Calculated properties

Q: What does DD-PBE0 on HSE06 geometries give for interstitial H in zinc-blende GaAs in F-43m (charge 0, spin 1/2, about C3v symmetry) (remark: this charge is never the stable one)?
A: The net spin on all the As atoms is 0.55 electrons, the net spin on all the Ga atoms is 0.32 electrons and the net spin on all the H atoms is 0.13 electrons.